Computed values

| Crystal | Symmetry | Case | Functional | Result |
|---|---|---|---|---|
| lizardite (Mg3Si2O5(OH)4) | P31m | electron carriers | r²SCAN + spin-orbit coupling | thermopower at 300 K for a doping level of 1e+18 cm⁻³ -408 μV/K; thermopower at 300 K for a doping level of 1e+19 cm⁻³ -217 μV/K; thermopower at 300 K for a doping level of 1e+20 cm⁻³ -71 μV/K |
| La4TiO4Se4 | C2/m | electron carriers | HSE06 + spin-orbit coupling | thermopower at 300 K for a doping level of 1e+18 cm⁻³ -610 μV/K; thermopower at 300 K for a doping level of 1e+19 cm⁻³ -411 μV/K; thermopower at 300 K for a doping level of 1e+20 cm⁻³ -211 μV/K; thermopower at 300 K for a doping level of 1e+21 cm⁻³ -12 μV/K |